{"formula": "the Σ31 (7-32)[11-2] symmetric tilt grain boundary in fcc Rh", "xc": "PBEsol", "remark": "not checked against measurements", "work of separation, W_sep [J/m2]": 4.46}
{"formula": "Σ3(110)/(114)[1-10] asymmetric tilt boundary of body-centered cubic tungsten", "xc": "r²SCAN", "remark": "not checked against measurements", "work of separation, W_sep [J/m2]": 5.45}